First-principles data

## trigonal WNb3Se4Te4 (P3m1, #156)
rVV10 results
bulk modulus: 41 GPa

## tetragonal Rb2CdBr4 (I4/mmm, #139)
MACE-MPA-0 (machine-learned potential) results
bulk modulus: 13 GPa

## orthorhombic CoBiSe (Pmn2_1, #31)
DFT-PBEsol results
bulk modulus: 109 GPa

## SrAgZn2In (Imm2)
DFT-PBEsol results
bulk modulus: 57 GPa

## tetragonal LiPdAu6 (I4/mmm, #139)
PET-OMat-S (machine-learned potential) results
bulk modulus: 118 GPa

## trigonal GaB2Sb3 (P3m1, #156)
PET-OMAD-S (machine-learned potential) results
bulk modulus: 77 GPa

## tetragonal RbKO (P4_2/mmc, #131)
DFT-PBEsol results
bulk modulus: 29 GPa

## orthorhombic Cu2HgSnS2Se2 (Fmm2, #42)
MACE-MPA-0 (machine-learned potential) results
bulk modulus: 54 GPa